Rb2BiF5 in Pnma, orthorhombic by r2SCAN meta-GGA => mean atoms-in-molecules (AIM) charge on Rb 0.91 e, mean atoms-in-molecules (AIM) charge on Bi 2.23 e, mean atoms-in-molecules (AIM) charge on F -0.81 e
HgCd2Se2S in Cmc21 by r2SCAN+rVV10 => pressure derivative of the band gap 35.1 meV/GPa, computed volume deformation potential of the band gap aV -1.97 eV, computed dE_g^dir/d ln V -1.97 eV, K 56.3 GPa
ScTa2Pt9 in P4/mmm, tetragonal by r2SCAN meta-GGA => shear elastic modulus 103 GPa, modulus of elasticity 273 GPa, Poisson ratio 0.32, theoretical density 19.1 g/cm³, K 257 GPa, A^U 0.14
FeAmI6 in C2/m by r2SCAN+U+rVV10 => mean energy of the filled iodine 5p states measured from the Fermi level -1.77 eV
Sr2CuO2IBr in I4mm by r2SCAN+rVV10 => energy separation to the next valence band of the same spin 0.49 eV
Sc3Al5 in Pnma, orthorhombic by r2SCAN meta-GGA => closest Al–Al contact distance 2.66 Å, nearest-neighbour bond length d(Sc–Al) 2.79 Å
BeSiO3 in Ibam, orthorhombic by r2SCAN meta-GGA => mean Bader atomic volume of beryllium 1.4 Å3, mean Bader atomic volume of silicon 2.7 Å3, mean Bader atomic volume of oxygen 16.2 Å3
CaAg2InCl8 in P2/m, monoclinic by r2SCAN+rVV10 => nearest-neighbour bond length d(In–Cl) 2.51 Å, nearest-neighbour bond length d(Ag–Cl) 2.56 Å, nearest-neighbour bond length d(Ca–Cl) 2.71 Å
NpN2 in Fm-3m, cubic by r2SCAN meta-GGA => mean atoms-in-molecules (AIM) charge on Np 2.40 e, mean atoms-in-molecules (AIM) charge on N -1.20 e
PrZr2F11 in Ibam, orthorhombic by r2SCAN meta-GGA => mean atoms-in-molecules (AIM) charge on Pr 2.50 e, mean atoms-in-molecules (AIM) charge on Zr 2.92 e, mean atoms-in-molecules (AIM) charge on F -0.76 e
Li3Pm2DySe6 in C2/m, monoclinic by r2SCAN shifted to the HSE06 gap => refractive index n for 589 nm light polarised normal to (001) 2.58, refractive index along the a axis at 589 nm 2.73, n (E ∥ b, λ = 589 nm) 2.73
YIr2Ge4 in Pnma by r2SCAN meta-GGA => heat of formation -0.60 eV atom⁻¹
Fe2MnSb in Fm-3m, cubic by r2SCAN meta-GGA => ε1 at 633 nm 4.1, imaginary part of the dielectric function at 633 nm 20
HfFe6Ga6 in Immm, orthorhombic by r2SCAN meta-GGA => closest Fe–Fe contact distance 2.48 Å, nearest-neighbour bond length d(Fe–Ga) 2.52 Å, nearest-neighbour bond length d(Hf–Ga) 2.80 Å
Y6SnAs2Se3 in C2/m, monoclinic by r2SCAN+rVV10 => mean Bader atomic volume of yttrium 16.1 Å3, mean Bader atomic volume of tin 38.6 Å3, mean Bader atomic volume of arsenic 33.5 Å3, mean Bader atomic volume of selenium 32.9 Å3
Sc4TcTl3 in P4/mmm by r2SCAN meta-GGA => mean interband ε″ (800–2500 nm) 25
Rb4CaU3O12 in Im-3m by r2SCAN meta-GGA => per-atom electron population of the occupied Rb(4p) states 5.9, rubidium 4p band centre (filled states only, valence band top at zero) -8.86 eV, per-atom electron population of the occupied U(6d) states 1.8, uranium 6d band centre (filled states only, valence band top at zero) -2.88 eV, per-atom electron population of the occupied U(5f) states 2.5, uranium 5f band centre (filled states only, valence band top at zero) -1.71 eV
Ba4SrIn in P4/mmm, tetragonal by r2SCAN meta-GGA => mean Bader atomic volume of barium 53.0 Å3, mean Bader atomic volume of strontium 69.5 Å3, mean Bader atomic volume of indium 55.2 Å3
Li4GaIrO6 in C2 by r2SCAN meta-GGA => energy separation to the next valence band of the same spin 0.36 eV
KSrVCl6 in P-31c, trigonal by r2SCAN+U+rVV10 => V/N 29.0 Å3/atom
SrIrPt in Imma, orthorhombic by r2SCAN meta-GGA => Sr 4d partial density of states at the Fermi level per eV per Sr atom 0.10, Ir 5d partial density of states at the Fermi level per eV per Ir atom 0.92, Pt 5d partial density of states at the Fermi level per eV per Pt atom 0.34
LaPt4In in Cmmm by r2SCAN meta-GGA => V/N 19.6 Å3/atom
CuSbTe in C2/m, monoclinic by r2SCAN+rVV10 => bulk modulus 26 GPa
Mg6IrBi2 in Immm by r2SCAN+rVV10 => worst-axis ρ0λ 39.3 ×10⁻¹⁶ Ω m²
RbKMoS4 in P21/m, monoclinic by r2SCAN+rVV10 => electron effective mass mn* (density of states) 3.9 m_0, effective density of states at the conduction band edge at 300 K 2e+20 cm^-3, energy difference between the first and second conduction bands 0.06 eV, effective hole mass 1.3 m_0, m*_DOS,h 2.7 m_0, effective DOS Nv (T = 300 K) 1.1e+20 cm^-3
La2YRu in Cmcm by r2SCAN meta-GGA => density of states at the Fermi level 0.73 per eV per atom
Co2Ni2Pt7 in P-1, triclinic by r2SCAN meta-GGA => mean Bader atomic volume of cobalt 9.9 Å3, mean Bader atomic volume of nickel 10.1 Å3, mean Bader atomic volume of platinum 16.2 Å3
Ca3Ag4Ge4 in Immm, orthorhombic by r2SCAN meta-GGA => ε1 at 633 nm 3.3, imaginary part of the dielectric function at 633 nm 7.5
Tl2Ho2USe6 in C2/m, monoclinic by r2SCAN+rVV10 (remark: 4f levels left out) => formation energy relative to the convex hull 19 meV atom⁻¹, theoretical density 7.14 g/cm³, μ_net without 4f moments 0.00 μB per formula unit, DFT+SOC formation energy -1.531 eV atom⁻¹
Y6Ni2Pt in Immm, orthorhombic by r2SCAN meta-GGA => bare plasma frequency ωpl 1.58 eV, RMS Fermi velocity 1.76 ×10⁵ m/s, ρλ 38.3 ×10⁻¹⁶ Ω m², ħω_p,min 1.26 eV, max. plasma freq. 1.85 eV, resistivity–mean free path product along the best axis 28.5 ×10⁻¹⁶ Ω m²
RbLi2PuBr6 in R3, rhombohedral by r2SCAN+rVV10 shifted to the HSE06 gap => real part of the refractive index at 589 nm with the electric field perpendicular to c 1.77, index of refraction along c at a wavelength of 589 nm 1.76
BiClF8 in P-1 by r2SCAN+rVV10 => heat of formation -1.51 eV atom⁻¹